DFT results

Q: What does DFT (LDA) give for VMo2S4 in No. 12 (remark: doubtful: it includes the strain energy of another functional's geometry)?
A: The E_form is -0.95 eV/atom.